First-principles data

compound & symmetry & functional & electronic part of the relative permittivity (ε$_{el}$) & frequency of the lowest Γ-point optical mode [cm⁻¹] & maximum zone-center phonon frequency with LO-TO splitting [cm⁻¹] \\
\hline
Ba$_3$Si$_6$O$_6$(CN$_2$)$_3$N$_4$ & No. 143 & PBE0 & 2.94 & 58 & 2363 \\